{"compound": "hydrogen-passivated germanium (001) surface with 2×1 periodicity", "system": "reaction GeH4(g) + H* → GeH3* + H2(g) (exchange with a surface group; the molecule's Ge atom gives one of its own H atoms to the leaving group, and takes the surface's) at a surface Sn atom next to Ge, 2.56 nm² cell", "method": "r2SCAN+rVV10", "transition-state interatomic distance of the Ge–Sn bond made in the reaction [angstrom]": 4.16, "transition-state interatomic distance of the Ge–H bond made in the reaction [angstrom]": 2.94, "TS distance between the two H atoms that become bonded [angstrom]": 1.27, "R(Ge-H) in the transition-state geometry, shorter of the two bonds broken [angstrom]": 1.56, "transition-state interatomic distance of the Ge–H bond broken in the reaction, larger of two values [angstrom]": 1.70, "d(Sn–H) at the TS (bond cleaved) [angstrom]": 1.72}